First-principles data

* platinum (Fm-3m, #225), self-supporting film (orientation (111), thickness 1.36 nm), 6 atomic layers: DFT-PBEsol (remark: not checked against measurements) excess energy with respect to bulk at 0 K 0.253 eV atom⁻¹, excess energy normalized by the nominal surface area at 0 K 1.83 J m-2
* IrAl (Pm-3m, #221), self-supporting film (orientation (100), thickness 3.14 nm), 21 atomic layers, both faces Al-terminated: RPBE on rescaled r2SCAN geometries (remark: not checked against measurements) formation energy per atom relative to the bulk compound at 0 K (chemical potential of excess atoms taken from aluminum metal) 0.081 eV atom⁻¹, excess energy per unit nominal surface area at 0 K with metallic aluminum as the reference for surplus atoms 1.49 J m-2
* iridium (Fm-3m, #225), self-supporting film (orientation (110), thickness 0.27 nm), 2 atomic layers: RPBE on rescaled r2SCAN geometries (remark: not checked against measurements) excess energy with respect to bulk at 0 K 1.141 eV atom⁻¹, excess energy normalized by the nominal surface area at 0 K 1.71 J m-2
* Rh (Fm-3m), free-standing 0.44 nm diameter [110] nanowire, 3 atoms per repeat: DFT-r2SCAN (remark: not checked against measurements; the relaxation wasn't fully converged; magnetic here, unlike the bulk, perhaps spuriously) excess energy with respect to bulk at 0 K 2.111 eV atom⁻¹, excess energy normalized by the nominal surface area at 0 K 2.72 J m-2